Simulation summary

DFT (r2SCAN) predicts that CsHF (space group C2/m, no. 12) ([100] axis strained uniaxially by -1.5%) (remark: doubtful) has an energy relative to the unstrained cell of 0.693 meV/atom and a uniaxial stress, positive in tension of -0.650 GPa.
CHGNet 0.3.0 (machine-learned potential) predicts that AlBN2 (space group Pmc21) (+1% biaxial strain in the (001) plane) has an energy relative to the unstrained cell of 2.047 meV/atom and a mean in-plane stress, positive in tension of 3.736 GPa.
DFT-PBEsol gives strontium hafnate (space group Cmcm, no. 63) (+3% equibiaxial strain in (001)) an energy relative to the unstrained cell of 20.85 meV/atom and a mean in-plane stress, positive in tension of 8.011 GPa.
vdW-DF3-opt2 gives Ca6S5Se (space group C2/m) (-2% uniaxial strain along [100]) an energy relative to the unstrained cell of 2.696 meV/atom and a uniaxial stress, positive in tension of -1.846 GPa.
DFT (r2SCAN) predicts that monoclinic scandium oxide ([001] axis strained uniaxially by -1.5%) has an energy relative to the unstrained cell of 2.435 meV/atom and a uniaxial stress, positive in tension of -4.694 GPa.
WC predicts that Rb4I3BrF4 (space group Amm2, no. 38) ([001] axis strained uniaxially by +1%) has an energy relative to the unstrained cell of 0.539 meV/atom and a uniaxial stress, positive in tension of 0.599 GPa.
hybrid DFT (HSE06) gives In2Au2Sb (space group P-3m1, no. 164) ([11-20] axis strained uniaxially by -4.5%) (remark: doubtful: the k-mesh, or the interpolation on it, may be too coarse) an energy relative to the unstrained cell of -2.434 meV/atom and a uniaxial stress, positive in tension of 0.048 GPa.
DFT (r2SCAN) predicts that ScBa2O3F (space group P4/nmm, no. 129) ([001] axis strained uniaxially by -0.8%) has an energy relative to the unstrained cell of 0.354 meV/atom and a uniaxial stress, positive in tension of -0.857 GPa.
DFT (r2SCAN) gives ordered MgSe0.5Te0.5 (space group R-3m, no. 166) (-0.8% equibiaxial strain in (0001)) an energy relative to the unstrained cell of 1.203 meV/atom and a mean in-plane stress, positive in tension of -1.030 GPa.
DFT (r2SCAN) predicts that zinc blende Si0.5Ge0.5 ([001] axis strained uniaxially by +2.4%) has an energy relative to the unstrained cell of 4.707 meV/atom and a uniaxial stress, positive in tension of 2.990 GPa.
DFT-PBEsol gives Al3B2As5 (space group Imm2, no. 44) (+1.5% equibiaxial strain in (100)) an energy relative to the unstrained cell of 5.637 meV/atom and a mean in-plane stress, positive in tension of 3.145 GPa.
DFT (r2SCAN) gives Al3P2As (space group Imm2) (+1.6% biaxial strain in the (001) plane) an energy relative to the unstrained cell of 4.377 meV/atom and a mean in-plane stress, positive in tension of 2.032 GPa.
MACE-MPA-0+D3(BJ) (machine-learned potential) predicts that ordered GaTe0.75Se0.25 (space group P3m1, no. 156) (+2.25% [0001]/[11-20] shear strain) has an energy relative to the unstrained cell of 0.621 meV/atom and a shear stress of 0.302 GPa.
PET-OMat-S+D3(BJ) (machine-learned potential) predicts that GaInS3 (space group Cmc2_1, no. 36) (-1.5% equibiaxial strain in (010)) has an energy relative to the unstrained cell of 3.989 meV/atom and a mean in-plane stress, positive in tension of -1.947 GPa.
DFT-PBEsol predicts that TaIrSi (space group F-43m) (-4.5% uniaxial strain along [111], other dimensions held) has an energy relative to the unstrained cell of 44.93 meV/atom and a uniaxial stress, positive in tension of -18.93 GPa.
EAM (force field) predicts that L12 AgPt3 (space group Pm-3m, no. 221) (+2% strain along the [110] axis, no transverse cell relaxation) has an energy relative to the unstrained cell of 6.078 meV/atom and a uniaxial stress, positive in tension of 6.099 GPa.
DFT (r2SCAN) predicts that CdHgC4N4S4 (space group I-4, no. 82) ([100] axis strained uniaxially by -3%) has an energy relative to the unstrained cell of 1.195 meV/atom and a uniaxial stress, positive in tension of -0.636 GPa.
DFT-PBEsol gives Mg2Hg2Se3Te (space group P-4m2, no. 115) (+0.8% equibiaxial strain in (100)) an energy relative to the unstrained cell of 0.765 meV/atom and a mean in-plane stress, positive in tension of 0.546 GPa.
BLYP gives ordered MgS0.4Te0.6 (space group I-4m2, no. 119) (+3.6% [110]/[001] shear strain) an energy relative to the unstrained cell of 2.698 meV/atom and a shear stress of 0.789 GPa.
r2SCAN+rVV10 predicts that delafossite copper aluminum oxide (space group R-3m, no. 166) (+2% equibiaxial strain in (10-10)) has an energy relative to the unstrained cell of 11.91 meV/atom and a mean in-plane stress, positive in tension of 9.352 GPa.
DFT (LDA) predicts that VCsOBrCl3 (space group P1, no. 1) (+2% equibiaxial strain in (100)) has an energy relative to the unstrained cell of 1.187 meV/atom and a mean in-plane stress, positive in tension of 0.370 GPa.
PET-OMat-S (machine-learned potential) gives Mg2CaSb2 (space group P-3m1, no. 164) ([11-20] axis strained uniaxially by +1%) an energy relative to the unstrained cell of 0.549 meV/atom and a uniaxial stress, positive in tension of 0.615 GPa.
r2SCAN+rVV10 predicts that stannous chloride (space group C2/m, no. 12) (+2.4% equibiaxial strain in (100)) has an energy relative to the unstrained cell of 2.619 meV/atom and a mean in-plane stress, positive in tension of 0.667 GPa.
PET-OMat-S (machine-learned potential) gives B8 barium oxide ([1-100] axis strained uniaxially by +1.2%) an energy relative to the unstrained cell of 0.561 meV/atom and a uniaxial stress, positive in tension of 0.740 GPa.
mBEEF predicts that ZnBeSTe (space group R3m, no. 160) ([0001] axis strained uniaxially by +0.8%) has an energy relative to the unstrained cell of 0.692 meV/atom and a uniaxial stress, positive in tension of 1.077 GPa.
DFT (r2SCAN) gives Ga2Al3InN6 (space group Cm, no. 8) (-1.5% equibiaxial strain in (001)) an energy relative to the unstrained cell of 7.149 meV/atom and a mean in-plane stress, positive in tension of -6.818 GPa.
DFT (r2SCAN) gives barium yttrium oxide (space group Fd-3m, no. 227) (+1.5% equibiaxial strain in (110)) an energy relative to the unstrained cell of 3.900 meV/atom and a mean in-plane stress, positive in tension of 2.536 GPa.
SCAN+rVV10 predicts that skippenite (Bi2Se2Te) (space group R-3m, no. 166) (-1.5% equibiaxial strain in (0001)) has an energy relative to the unstrained cell of 3.711 meV/atom and a mean in-plane stress, positive in tension of -1.247 GPa.
PET-MAD-S 1.6+D3(BJ) (machine-learned potential) predicts that beta-cristobalite SiO2 (space group I-42d) (+3% biaxial strain in the (100) plane) has an energy relative to the unstrained cell of 9.801 meV/atom and a mean in-plane stress, positive in tension of 3.279 GPa.
SevenNet-l3i5 (machine-learned potential) predicts that Mg2RuGa3 (space group R-3m) (-2% biaxial strain in the (0001) plane) has an energy relative to the unstrained cell of 5.152 meV/atom and a mean in-plane stress, positive in tension of -2.510 GPa.
DFT (r2SCAN) gives scheelite zirconium germanate (-1.6% equibiaxial strain in (100)) an energy relative to the unstrained cell of 6.688 meV/atom and a mean in-plane stress, positive in tension of -6.532 GPa.
DFT (r2SCAN) gives Cs2CaI4 (space group I4/mmm) (+1.6% biaxial strain in the (001) plane) an energy relative to the unstrained cell of 2.194 meV/atom and a mean in-plane stress, positive in tension of 0.407 GPa.